First-principles data

r2SCAN run on BaMg2Pt [Cmcm] finished: bulk elastic modulus = 38 GPa
r2SCAN run on tetragonal InCu2Sm2 [P4/mbm, no. 127] finished: bulk elastic modulus = 73 GPa
r2SCAN+rVV10 run on triclinic chromous hydrazine sulfate [P-1, no. 2] finished: bulk elastic modulus = 46 GPa
r2SCAN run on rhombohedral Pt2Nd3 [R-3, no. 148] finished: bulk elastic modulus = 72 GPa
r2SCAN run on orthorhombic Zr4C2P [Cmcm, no. 63] finished: bulk elastic modulus = 176 GPa
r2SCAN run on tetragonal In4SrBa8N [I4/m, no. 87] finished: bulk elastic modulus = 19 GPa
r2SCAN run on monoclinic PtAgF6 [C2/c, no. 15] finished: bulk elastic modulus = 41 GPa
r2SCAN run on Sc2BC2 [I4/mmm] finished: bulk elastic modulus = 148 GPa
r2SCAN run on hexagonal Mg6YLa2 [P6/mmm, no. 191] finished: bulk elastic modulus = 36 GPa
r2SCAN+U+rVV10 run on triclinic nickel hexafluoroantimonate [P-1, no. 2] finished: bulk elastic modulus = 30 GPa
r2SCAN run on tetragonal Ba5B4TeO14 [P4/mnc, no. 128] finished: bulk elastic modulus = 77 GPa
r2SCAN+rVV10 run on monoclinic AuGeSb [C2, no. 5] finished: bulk elastic modulus = 66 GPa
r2SCAN run on rhombohedral Sn2GaPd4Ca [R-3m, no. 166] finished: bulk elastic modulus = 76 GPa
r2SCAN+U run on triclinic MnFe5P6O24 [P1, no. 1] finished: bulk elastic modulus = 151 GPa
r2SCAN+rVV10 run on cubic dilanthanum trisulfide [Ia-3, no. 206] finished: bulk elastic modulus = 61 GPa
r2SCAN+rVV10 run on cubic Bi3Ba4 [I-43d, no. 220] finished: bulk elastic modulus = 28 GPa
r2SCAN run on orthorhombic Sn4Mn4Sm3 [Immm, no. 71] finished: bulk elastic modulus = 72 GPa
r2SCAN run on orthorhombic NbHfB2 [Amm2, no. 38] finished: bulk elastic modulus = 233 GPa
r2SCAN run on WMoRuIr [Pmmm] finished: bulk elastic modulus = 329 GPa
r2SCAN run on tetragonal GaRh4La2P3 [P-4m2, no. 115] finished: bulk elastic modulus = 157 GPa
r2SCAN run on tetragonal Ga4AuMg5 [P4/mmm, no. 123] finished: bulk elastic modulus = 59 GPa
r2SCAN run on HfCoB3 [Cmcm] finished: bulk elastic modulus = 268 GPa
r2SCAN run on La3ScIn12 [P4/mmm] finished: bulk elastic modulus = 56 GPa
r2SCAN run on tetragonal Zn2MgSr5 [I4/mcm, no. 140] finished: bulk elastic modulus = 19 GPa
r2SCAN+rVV10 run on Sr4CaSe5 [I4/mmm] finished: bulk elastic modulus = 48 GPa
r2SCAN run on cubic InIrTiMg [F-43m, no. 216] finished: bulk elastic modulus = 147 GPa
r2SCAN run on cubic Mg4YBa [F-43m, no. 216] finished: bulk elastic modulus = 32 GPa
r2SCAN run on tetragonal Ir4Rh4Fe [I4/mmm, no. 139] finished: bulk elastic modulus = 304 GPa
r2SCAN run on rhombohedral Al12Ir6Ba [R-3m, no. 166] finished: bulk elastic modulus = 124 GPa
r2SCAN run on Ca4Mg3Cu2 [C2/m] finished: bulk elastic modulus = 29 GPa
r2SCAN run on orthorhombic Sc4Sb3Se [Pmm2, no. 25] finished: bulk elastic modulus = 72 GPa
r2SCAN run on CaPd2Au [R-3m] finished: bulk elastic modulus = 112 GPa